According to r2SCAN ΔSCF on r2SCAN+rVV10 geometries, a surface Hf atom (bonded to 6 O, and to N of the adsorbate; 1.1 Å below the adsorbate-free surface's top heavy atom) beside intact adsorbed aniline on OH-terminated m-HfO$_{2}$(001) (7.6 bridging OH nm⁻²) (adsorbed at an areal density of 0.95/nm²) (remark: its lab check passed, but had no case like this; less sure for a transition metal in a compound) has a Hf 4f7/2 core-level shift with respect to the substrate line of -0.12 eV, a Hf 4f7/2 initial-state shift vs. the substrate line of -0.24 eV and a final-state contribution to the Hf 4f7/2 core-level shift relative to the substrate peak of 0.12 eV.